Computed values

Si$_5$Ge$_2$Sn$_3$ [Cm]
functional: PET-OMat-S (machine-learned potential)
volume per atom: 25.1 Å3/atom

antiperovskite Fe$_3$AlC, -0.75% [001] uniaxial strain
functional: DFT (PBEsol)
volume per atom: 10.2 Å3/atom

ZrTiS$_2$Se$_2$ [P3m1]
functional: r2SCAN+rVV10
elastic stiffness c13: 9.58 GPa
elastic stiffness c33: 38.47 GPa
elastic stiffness c44: 11.71 GPa
ν$_{VRH}$: 0.220

MgZn$_2$O$_3$ [P6$_3$mc]
functional: DFT (r2SCAN)
harmonic average of the effective mass of holes over crystal directions: 1.060 m_e

KRbCd$_2$F$_6$ [Fm$\bar{3}$m]
functional: DFT (PBEsol)
volume per atom: 17.1 Å3/atom

cubic strontium titanate [Pm$\bar{3}$m], +0.8% [111] uniaxial strain
functional: rigid-ion Morse (force field)
wavenumber of the lowest-lying optical phonon at the Brillouin zone centre (negative if imaginary): 162.7 cm^-1

molybdenum ditelluride (MoTe$_2$), atomically thin sheet
functional: DFT (PBE)
a-axis length: 3.555 Å
mean distance to the closest neighbouring atom: 2.735 Å
thickness t measured between outermost atomic centres: 3.616 Å
smallest first-neighbour distance of molybdenum: 2.735 Å
longest Mo–X distance (X = first-shell neighbor): 2.735 Å

CaVO$_3$ [Pm$\bar{3}$m], in the unit cell of CaSnO$_3$
functional: DFT (PBE)
net spin moment: 0.20 μB/atom

Rb$_4$Si$_2$GeCS$_2$ [Cm], +1.6% [100] uniaxial strain
functional: PBEsol+D3(BJ)
remark: doubtful
harmonic average of the effective mass of holes over crystal directions: 1.594 m_e

BaSrZr$_2$O$_6$ [P4/mmm]
functional: GLLB-SC
computed E$_{gap}$: 6.31 eV

WAlN$_2$ [P3m1], +3% biaxial strain parallel to (0001)
functional: DFT (PBE)
a-axis length: 3.087 Å
c lattice constant: 5.705 Å
ρ: 8.423 g/cm3
mean distance to the closest neighbouring atom: 1.927 Å
smallest first-neighbour distance of aluminum: 1.880 Å
longest Al–X distance (X = first-shell neighbor): 1.902 Å

SiSSe [P3m1]
functional: PBE+D3(BJ)
remark: without LO-TO splitting
ω$_{max}$(Γ): 516 cm^-1